## Nb$_3$Ta (No. 225)
PBEsol results
bulk modulus: 188 GPa

## SnPtO$_4$ (No. 10)
r2SCAN results
bulk modulus: 209 GPa

## Pb$_3$SSe$_2$ (No. 164)
PBEsol results
bulk modulus: 56 GPa

## CdAlAsS (R3m)
PBEsol results
bulk modulus: 67 GPa

## Al5P2As3 (C2)
PBEsol results
bulk modulus: 78 GPa

## WMoTaC$_3$ (No. 174)
PET-OMat-S (machine-learned potential) results
bulk modulus: 329 GPa

## Y3Sc3RhSi2 (P-62m)
PBEsol results
bulk modulus: 84 GPa

## MgHg$_2$SSe$_2$ (No. 36)
PET-OMat-S (machine-learned potential) results
bulk modulus: 46 GPa

## MgRhPdZn (F-43m)
MACE-MPA-0 (machine-learned potential) results
bulk modulus: 124 GPa

## Hg3MgSeTe3 (Pmm2)
SOGGA results
bulk modulus: 43 GPa

## Hf$_2$NbCN$_2$ (No. 139)
PET-OMAD-S (machine-learned potential) results
bulk modulus: 264 GPa

## CsZnP (No. 187)
PET-OMat-S+D3(BJ) (machine-learned potential) results
bulk modulus: 36 GPa